Computed values

When single Pb atom on freestanding pristine monolayer 1T-SnS2 (where it lands) is calculated with r²SCAN+rVV10 (remark: the spin state depends on the k-mesh), the Hirshfeld spin moment of Pb is 0.00 μB and the total spin moment M_tot is 0 μB.